{"formula": "amorphous InGaZnO4", "case": "O atom (bonded to 2 Ga and 1 Zn; 3.72 Å from the defect) at an O vacancy holding one H (charge +1; as H on metal; the missing O was bonded to 2 Ga and 1 Zn; nearest metals Ga at 1.8 Å, Zn at 1.8 Å, Ga at 2.9 Å, Zn at 3.8 Å and Ga at 3.9 Å)", "xc": "r2SCAN", "remark": "not checked against measurements; a learned potential made the glass; without the cell's charged background, about 0.2 eV higher per unit of positive charge; with the core hole its sign may differ", "O 1s binding energy shift without final-state effects, relative to the O average in the defect-free film [eV]": 0.27, "change in the atom's initial-state O 1s binding energy on introducing the defect [eV]": -0.03}
{"formula": "amorphous In-Zn oxide (In:Zn = 1:3)", "case": "O atom (bonded to 1 In and 2 Zn; 3.77 Å from the defect) at an O vacancy (charge 0; the missing O was bonded to 2 In and 2 Zn; nearest metals Zn at 1.5 Å, In at 1.9 Å, In at 2.4 Å, Zn at 2.6 Å and Zn at 3.0 Å)", "xc": "r2SCAN", "remark": "not checked against measurements; a learned potential made the glass; it may ionize in a larger cell; includes a lasting rearrangement of the glass; with the core hole its sign may differ", "O 1s binding energy shift without final-state effects, relative to the O average in the defect-free film [eV]": -0.23, "change in the atom's initial-state O 1s binding energy on introducing the defect [eV]": -0.09}